## rhombohedral Li$_{16}$Nb$_{2}$N$_{8}$O (R$\bar{3}$), substitutional lead impurity at the lithium site (next to 5 Li and 4 N), 1 in every 16 substituted
DFT-PBE results
energy of substitution: 3.52 eV

## KCdSb (P4/nmm), Ge substituting for Sb, 1 in 8
vdW-DF-cx results
remark: doubtful: it includes the strain energy of another functional's geometry
energy of substitution: 0.95 eV

## GdPd2P2 (I4/mmm), Pt substituting for Pd, 1 in 10
SevenNet-0 (machine-learned potential) results
energy of substitution: 0.17 eV

## trigonal CrPtSe$_{4}$ (P$\bar{3}$m1), substitutional antimony impurity at the selenium site (next to 3 Cr), 1 in every 16 substituted
SevenNet-l3i5 (machine-learned potential) results
remark: doubtful: it includes the strain energy of another functional's geometry
energy of substitution: 0.94 eV

## rock-salt PbSe (Fm-3m), Bi substituting for Pb, 1 in 16
DFT-PBE results
remark: doubtful
energy of substitution: 0.85 eV

## cubic YAuCu$_{4}$ (F$\bar{4}$3m), substitutional hafnium impurity at the yttrium site, 1 in every 4 substituted
DFT-PBE results
energy of substitution: 0.49 eV

## cubic HfTa$_{3}$C$_{4}$ (Pm$\bar{3}$m), substitutional boron impurity at the carbon site (next to 2 Hf and 4 Ta), 1 in every 16 substituted
DFT-PBEsol results
remark: doubtful: it includes the strain energy of another functional's geometry
energy of substitution: 0.31 eV

## orthorhombic CdHgZnSe$_{3}$ (Imm2), substitutional gallium impurity at the mercury site, 1 in every 5 substituted
SevenNet-0 (machine-learned potential) results
energy of substitution: -0.91 eV

## SiGe (Iba2), As substituting for Ge, 1 in 16
DFT-PBE results
energy of substitution: 0.12 eV

## orthorhombic TiMo$_{2}$TaS$_{8}$ (Pmm2), substitutional chlorine impurity at the sulfur site (next to 1 Mo and 2 Ti), 1 in every 32 substituted
PBE+D3(BJ) results
energy of substitution: -0.88 eV

## beta-bismuth(I) iodide (C2/m), substitutional selenium impurity at the iodine site (site 1 of 2), 1 in every 12 substituted
DFT (LDA) results
remark: doubtful: it includes the strain energy of another functional's geometry
energy of substitution: 0.99 eV

## trigonal HfSn$_{2}$S$_{5}$Se (P3m1), substitutional phosphorus impurity at the selenium site, 1 in every 4 substituted
optB86b-vdW results
remark: doubtful: it includes the strain energy of another functional's geometry
energy of substitution: 1.65 eV

## rutile tin(IV) oxide (P4$_{2}$/mnm), substitutional nitrogen impurity at the oxygen site, 1 in every 16 substituted
DFT (LDA) results
remark: doubtful: it includes the strain energy of another functional's geometry
energy of substitution: 4.44 eV

## monoclinic Sn$_{2}$Ge$_{2}$SeTe$_{3}$ (Pm), substitutional bismuth impurity at the tin site (8-fold site), 1 in every 8 substituted
DFT-PBEsol results
remark: doubtful: it includes the strain energy of another functional's geometry
energy of substitution: 0.58 eV

## hexagonal NbZrN$_{2}$ (P$\bar{6}$m2), substitutional oxygen impurity at the nitrogen site, 1 in every 18 substituted
DFT-r2SCAN results
energy of substitution: -1.38 eV

## HfZrSeTe3 (P3m1), Br substituting for Te (site 2 of 6), 1 in 18
PET-MAD-S 1.6 (machine-learned potential) results
remark: doubtful: it includes the strain energy of another functional's geometry
energy of substitution: -0.93 eV

## cubic KNaVF$_{6}$ (F$\bar{4}$3m), substitutional iron impurity at the vanadium site, 1 in every 4 substituted
DFT-PBEsol results
remark: doubtful
energy of substitution: 3.92 eV

## hexagonal GST147, substitutional tin impurity at the antimony site (site 2 of 2), 1 in every 12 substituted
DFT (LDA) results
remark: doubtful: it includes the strain energy of another functional's geometry
energy of substitution: -0.20 eV

## orthorhombic GeTiO$_{4}$ (Cmmm), substitutional niobium impurity at the titanium site, 1 in every 4 substituted
DFT-PBEsol results
remark: doubtful: it includes the strain energy of another functional's geometry
energy of substitution: 1.72 eV

## K2O6BrCl (R3m), I substituting for Cl, 1 in 4
DFT-PBEsol results
energy of substitution: -1.16 eV

## trigonal ordered Sn$_{0.5}$Ge$_{0.25}$Si$_{0.25}$ (P3m1), substitutional phosphorus impurity at the silicon site (next to 1 Ge and 3 Sn), 1 in every 8 substituted
DFT-r2SCAN results
energy of substitution: 0.02 eV

## InGaScSb3 (I4mm), Cd substituting for In, 1 in 5
DFT (LDA) results
remark: doubtful: it includes the strain energy of another functional's geometry
energy of substitution: 0.26 eV

## ordered WS0.5Se0.5Te (P3m1, no. 156), Bi substitutional on Te (site 2 of 2), 1 out of 8
rev-vdW-DF2 results
energy of substitution: 1.28 eV

## cubic Sc$_{4}$Ir$_{7}$Si$_{6}$ (Im$\bar{3}$m), substitutional germanium impurity at the silicon site, 1 in every 12 substituted
PET-OMat-S (machine-learned potential) results
energy of substitution: 0.51 eV